{"compound": "Ni₂AuCu", "space_group": "I4̄m2, no. 119", "system": "(100) slab, t_film = 3.7 Å", "method": "EAM (force field)", "γ_surf [J/m²]": 1.52}
{"compound": "AgF (argentous fluoride)", "space_group": "P6₃/mmc, no. 194", "system": "(101̄0) slab, t_film = 7.9 Å", "method": "r²SCAN+SOC", "electron affinity [eV]": 5.23}
{"compound": "ordered ZnS₀.₆Se₀.₄", "space_group": "Imm2, no. 44", "system": "(010) slab, t_film = 9.7 Å", "method": "r2SCAN", "electron affinity [eV]": 3.46}
{"compound": "NbWS4", "space_group": "R3m", "system": "neutral S vacancy (site 7 of 8), 36-atom cell, from the pure elements", "method": "r²SCAN+D3(BJ)", "defect formation enthalpy ΔH_f [eV]": 3.90}
{"compound": "Hf3Sn2S5Se5", "space_group": "P3m1", "system": "In substituting for Sn (site 2 of 2), 1 in 6", "method": "HSE06", "theoretical E_gap (HOMO-LUMO) [eV]": 0.000}
{"compound": "SrCrMn₂F₈", "space_group": "Cmmm, no. 65", "system": "(100) slab, t_film = 10.5 Å", "method": "PBEsol", "remark": "not the ground state", "γ_surf [J/m²]": 0.33}
{"compound": "Sc₆As₂Se₃S", "space_group": "C2, no. 5", "method": "r2SCAN", "theoretical band gap E_g [eV]": 0.00}
{"compound": "Y₅Hf₃N₈", "space_group": "R3̄m, no. 166", "system": "neutral missing Y atom (site 1 of 3), pure-element reservoirs, 32-atom supercell", "method": "WC", "remark": "doubtful: it includes the strain energy of another functional's geometry", "defect formation enthalpy ΔH_f [eV]": 5.47}
{"compound": "Cu₂CoIrS₄", "space_group": "Pm, no. 6", "method": "LDA", "remark": "doubtful: it includes the strain energy of another functional's geometry", "mixing enthalpy with respect to P21/m CuIrS₂ and P21/m CuCoS₂ [meV atom⁻¹]": 14.56}
{"compound": "SrAuP", "space_group": "I4̄m2, no. 119", "system": "(100) slab, t_film = 8.6 Å", "method": "PBEsol", "DOS near E_F (about ±0.2 eV) [states/eV per atom]": 0.428}
{"compound": "AuCoF6", "space_group": "P-1", "method": "rev-vdW-DF2", "maximum atom-resolved spin moment [Bohr magnetons]": 2.950}
{"compound": "SrRh₂Sn₂", "space_group": "I4/mmm, no. 139", "system": "(101) slab, t_film = 4.1 Å", "method": "LDA", "remark": "doubtful", "E_vac − E_F [eV]": 4.35}
{"compound": "Ag₄Cu₃Ni₂", "space_group": "C2/m, no. 12", "method": "EAM (force field)", "Voigt–Reuss–Hill shear modulus [GPa]": 24.07, "Hill Young's modulus E_H [GPa]": 67.44, "highest Gamma-point phonon wavenumber of the calculated cell [cm-1]": 253.6, "mixing enthalpy with respect to C2/m Ag₄Cu₅ and C2/m Ag₄Ni₅ [meV atom⁻¹]": 19.17, "Poisson's ratio ν_H in the Hill approximation": 0.401, "polycrystalline longitudinal sound velocity [km s⁻¹]": 3.933}
{"compound": "Mg₂AgF₅", "space_group": "Cmcm, no. 63", "system": "neutral O in an interstitial position, pure-element reservoirs, 48-atom supercell", "method": "WC", "remark": "doubtful: it includes the strain energy of another functional's geometry", "defect formation enthalpy ΔH_f [eV]": 1.94}
{"compound": "Y₂CI₂", "space_group": "P3̄m1, no. 164", "system": "neutral missing Y atom, pure-element reservoirs, 45-atom supercell", "method": "LDA", "remark": "doubtful: it includes the strain energy of another functional's geometry", "defect formation enthalpy ΔH_f [eV]": 6.72}
{"compound": "Fe2NiB2", "space_group": "P4/mbm", "system": "Co substituting for Fe, 1 in 16", "method": "r2SCAN", "remark": "doubtful: it includes the strain energy of another functional's geometry", "energy of substitution [eV]": 0.10}
{"compound": "ordered Sn₀.₂₅Ge₀.₇₅O₂", "space_group": "C2, no. 5", "system": "Ge-site B (site 2 of 2), substituted fraction x = 1/6", "method": "r²SCAN+D3(BJ)-ATM", "total spin moment m_s of the cell [Bohr magnetons]": 1, "maximum atom-resolved spin moment [Bohr magnetons]": 0.359}
{"compound": "WFePt₂", "space_group": "I4/mmm, no. 139", "system": "(100) slab, t_film = 7.5 Å", "method": "PBEsol", "net spin moment [μB per atom]": 0.56}
{"compound": "Au₄In₇Bi", "space_group": "P4̄3m, no. 215", "method": "r2SCAN", "DOS near E_F (about ±0.4 eV) [states/eV per atom]": 0.326}
{"compound": "Si₂Te₃ (silicon sesquitelluride)", "system": "two-dimensional crystal", "method": "PBEsol", "E_vac − E_F [eV]": 4.61}
{"compound": "Mg2Pt3Si", "space_group": "R-3m", "system": "neutral Mg vacancy, 24-atom cell", "method": "HSE06", "DOS near E_F (about ±0.4 eV) [states/eV per atom]": 0.222}
{"compound": "Co2NiAgAl4", "space_group": "Cmmm", "method": "BEEF-vdW", "DOS near E_F (about ±0.2 eV) [states/eV per atom]": 0.489}
{"compound": "KSnH", "space_group": "P2₁/m, no. 11", "system": "(010) slab, t_film = 13.7 Å", "method": "r²SCAN+SOC", "electron affinity [eV]": 2.48}
{"compound": "Ag₂CuAl₂", "space_group": "Imm2, no. 44", "system": "(010) slab, t_film = 3.8 Å", "method": "r2SCAN", "remark": "doubtful", "DOS near E_F (about ±0.2 eV) [states/eV per atom]": 0.330}
{"compound": "TiPdNi₂Ge₂", "space_group": "P4mm, no. 99", "system": "Ge-site As (next to 4 Ni, 4 Pd and 1 Ti), substituted fraction x = 1/8", "method": "PET-OMat-S (machine-learned potential)", "energy of substitution [eV]": -0.18}
{"compound": "cubic tricopper nitride", "system": "N-site S, substituted fraction x = 1/8", "method": "rMS-RPBEl", "theoretical E_gap (HOMO-LUMO) [eV]": 0.000}
{"compound": "LaFe2Si", "space_group": "R-3m", "system": "(11-20) surface, 4.0 Å film", "method": "optPBE-vdW", "E_vac − E_F [eV]": 3.78}
{"compound": "BaCuSF (barium copper sulfide fluoride)", "system": "thin film exposing the (100) face, ~8 Å thick, outermost F replaced by Br", "method": "HLE17", "VBM depth below vacuum [eV]": 6.19}
{"compound": "Co₂ZnSi", "space_group": "P4/mmm, no. 123", "system": "(110) slab, t_film = 7.6 Å", "method": "HSE06", "E_vac − E_F [eV]": 4.64}
{"compound": "TiGe₂O₆", "space_group": "C222, no. 21", "method": "LDA", "average electron effective mass [m_e]": 1.68}
{"compound": "MnAu7", "space_group": "I4/mmm", "system": "neutral Mn interstitial, 32-atom cell, Au-rich", "method": "PET-OMat-S (machine-learned potential)", "defect formation enthalpy ΔH_f [eV]": 1.82}
{"compound": "1T-tantalum carbosulfide", "system": "two-dimensional crystal, 1 ML", "method": "r²SCAN+rVV10", "theoretical band gap E_g [eV]": 0.00}